First-principles data

| Compound | System | Functional | Remark | Thermochemical reaction threshold ΔE(0 K) [eV] |
|---|---|---|---|---|
| gas-phase dissociative electron attachment e⁻ + Zn(acac)2 → Zn(acac)⁻ + acac | acac: acetylacetonato | r2SCAN-D4//ωB97X-D3(BJ) | not checked against measurements | 2.95 |